When unstrained S3Sb2 (antimonite, Pnma) is measured, the band gap is 1.7 eV. Within r2SCAN50, stibnite S$_{3}$Sb$_{2}$ in #62 ((001) biaxial strain, ε = +1.5%) is found to have a calculated bandgap energy of 3.8 eV. Ga2AlN2As in P3m1 was studied in r²SCAN, where its calculated bandgap energy equals 0.0 eV. Within HSEsol, AuPd$_{2}$Pt in #123 is found to have a calculated bandgap energy of 0.0 eV. Within SOGGA, Ge$_{2}$Ni$_{2}$PdRh in #99 is found to have a calculated bandgap energy of 0.0 eV.